Computed values

Within r²SCAN, Zr3Hf4ScN8 (No. 166) is found to have a number of electrons in occupied 3d states per Sc atom of 1.6, a centroid of the occupied Sc 3d PDOS (EF = 0) of -4.10 eV, a number of electrons in occupied 5d states per Hf atom of 2.3, a centroid of the occupied Hf 5d PDOS (EF = 0) of -4.86 eV, a number of electrons in occupied 4d states per Zr atom of 2.5 and a centroid of the occupied Zr 4d PDOS (EF = 0) of -4.18 eV.

ordered CaMgGe0.5Si0.5 (No. 187) was studied in r²SCAN, where its number of electrons in occupied 4s states per Ge atom equals 1.7, its centroid of the occupied Ge 4s PDOS (EF = 0) equals -8.58 eV, its number of electrons in occupied 4p states per Ge atom equals 4.5, its centroid of the occupied Ge 4p PDOS (EF = 0) equals -2.20 eV, its number of electrons in occupied 3p states per Si atom equals 4.5 and its centroid of the occupied Si 3p PDOS (EF = 0) equals -2.20 eV.

AuCu2La8 (No. 12) was studied in r²SCAN, where its number of electrons in occupied 5d states per La atom equals 2.3, its centroid of the occupied La 5d PDOS (EF = 0) equals -1.23 eV, its number of electrons in occupied 4f states per La atom equals 0.1, its centroid of the occupied La 4f PDOS (EF = 0) equals -1.02 eV, its number of electrons in occupied 3d states per Cu atom equals 9.6 and its centroid of the occupied Cu 3d PDOS (EF = 0) equals -3.25 eV.

Within r²SCAN+rVV10, C20H32O2Si4 (No. 2) is found to have a number of electrons in occupied 2p states per O atom of 5.1 and a mean energy of the filled oxygen 2p states measured from the valence band edge of -3.47 eV.

ordered Ba2AsBr0.5Cl0.5 (No. 10) was studied in r²SCAN+rVV10, where its number of electrons in occupied 5p states per Ba atom equals 6.0, its mean energy of the filled barium 5p states measured from the valence band edge equals -12.92 eV, its number of electrons in occupied 4s states per As atom equals 1.8, its mean energy of the filled arsenic 4s states measured from the valence band edge equals -8.31 eV, its number of electrons in occupied 4p states per As atom equals 5.0 and its mean energy of the filled arsenic 4p states measured from the valence band edge equals -0.38 eV.

Within r²SCAN, MgSc2La6 (No. 12) is found to have a number of electrons in occupied 5d states per La atom of 2.6, a centroid of the occupied La 5d PDOS (EF = 0) of -0.92 eV, a number of electrons in occupied 4f states per La atom of 0.1, a centroid of the occupied La 4f PDOS (EF = 0) of -0.57 eV, a number of electrons in occupied 3d states per Sc atom of 1.6 and a centroid of the occupied Sc 3d PDOS (EF = 0) of -0.72 eV.

Within r²SCAN, ordered Sr2In0.5Ga0.5 (No. 2) is found to have a number of electrons in occupied 4p states per Ga atom of 3.2 and a centroid of the occupied Ga 4p PDOS (EF = 0) of -1.14 eV.

IrPt3Sb8 (R-3) was studied in r²SCAN, where its number of electrons in occupied 5p states per Sb atom equals 3.2 and its centroid of the occupied Sb 5p PDOS (EF = 0) equals -3.14 eV.

Within r²SCAN, PdRh5Hf6 (No. 71) is found to have a number of electrons in occupied 5d states per Hf atom of 2.8, a centroid of the occupied Hf 5d PDOS (EF = 0) of -3.20 eV, a number of electrons in occupied 4d states per Rh atom of 8.3, a centroid of the occupied Rh 4d PDOS (EF = 0) of -3.42 eV, a number of electrons in occupied 4d states per Pd atom of 9.2 and a centroid of the occupied Pd 4d PDOS (EF = 0) of -4.25 eV.

IrBa6Te2I3 (No. 12) was studied in r²SCAN+rVV10, where its number of electrons in occupied 5p states per Ba atom equals 6.0, its centroid of the occupied Ba 5p PDOS (EF = 0) equals -14.74 eV, its number of electrons in occupied 5d states per Ir atom equals 8.8, its centroid of the occupied Ir 5d PDOS (EF = 0) equals -2.23 eV, its number of electrons in occupied 5s states per Te atom equals 1.9 and its centroid of the occupied Te 5s PDOS (EF = 0) equals -11.72 eV.

Within r²SCAN, Sc4SiSb (No. 11) is found to have a number of electrons in occupied 5p states per Sb atom of 4.0 and a centroid of the occupied Sb 5p PDOS (EF = 0) of -3.47 eV.

C7H7ClCuNO2 (No. 14) was studied in r²SCAN+rVV10, where its number of electrons in occupied 2p states per C atom equals 2.5, its mean energy of the filled carbon 2p states measured from the valence band edge equals -6.53 eV, its number of electrons in occupied 2p states per O atom equals 4.4, its mean energy of the filled oxygen 2p states measured from the valence band edge equals -6.04 eV, its number of electrons in occupied 3p states per Cl atom equals 5.6 and its mean energy of the filled chlorine 3p states measured from the valence band edge equals -3.96 eV.

AlMg2LiS4 (No. 31) was studied in r²SCAN, where its number of electrons in occupied 3p states per Al atom equals 1.6, its number of electrons in occupied 3p states per S atom equals 5.2 and its mean energy of the filled sulfur 3p states measured from the valence band edge equals -1.38 eV.

Within r²SCAN, Ir2ThCeP2 (No. 164) is found to have a number of electrons in occupied 5d states per Ce atom of 2.3, a centroid of the occupied Ce 5d PDOS (EF = 0) of -3.18 eV, a number of electrons in occupied 4f states per Ce atom of 1.1, a centroid of the occupied Ce 4f PDOS (EF = 0) of -0.81 eV, a number of electrons in occupied 6d states per Th atom of 2.6 and a centroid of the occupied Th 6d PDOS (EF = 0) of -3.28 eV.

NaB3H8 (Pmmn) was studied in r²SCAN+rVV10, where its number of electrons in occupied 2p states per B atom equals 2.6, its mean energy of the filled boron 2p states measured from the valence band edge equals -2.14 eV, its number of electrons in occupied 1s states per H atom equals 1.0 and its mean energy of the filled hydrogen 1s states measured from the valence band edge equals -2.89 eV.

Within r²SCAN, TiPtCuIn (F-43m) is found to have a number of electrons in occupied 3d states per Ti atom of 2.9, a centroid of the occupied Ti 3d PDOS (EF = 0) of -2.05 eV, a number of electrons in occupied 5d states per Pt atom of 9.0, a centroid of the occupied Pt 5d PDOS (EF = 0) of -3.93 eV, a number of electrons in occupied 3d states per Cu atom of 9.7 and a centroid of the occupied Cu 3d PDOS (EF = 0) of -3.15 eV.